Crystal, Case, Method, Remark, Barrier height from the adsorbed reactant to the transition state [eV]
"loss of one Si atom from adsorbed SiOH to the Ru(10-11) surface, leaving OH* and Si*", -, RPBE//rev-vdW-DF2, -, 1.50
SiH4* → SiH3* + H* on Mo(110) already carrying 8.0 × 10¹⁴ O adatoms/cm², surface cell area 1.12 nm², RPBE//rev-vdW-DF2, "the layer rearranges into a higher form than its reference, and a lower one may exist; an adsorbed state may be short-lived; it may split as it lands; the top lies below the separated reactants or products", 0.02